We ran DFT (r2SCAN) on an O atom (bonded to 3 In and 1 Ga; 3.09 Å from the defect) at an O vacancy (charge +2; the missing O was bonded to 1 In and 2 Ga; nearest metals Ga at 2.4 Å, Zn at 2.7 Å, Ga at 2.7 Å, In at 2.8 Å and Zn at 2.8 Å) in non-crystalline InGaZnO₄ formed by cooling at 3 kelvin per picosecond (remark: not checked against measurements; a learned potential made the glass; without the cell's charged background, about 0.2 eV higher per unit of positive charge; with the core hole its sign may differ) and found that its O 1s binding energy shift in the initial-state approximation, relative to the O mean in the pristine film is 0.87 eV and its initial-state O 1s core-level binding energy shift relative to the same atom in the defect-free structure is 0.00 eV.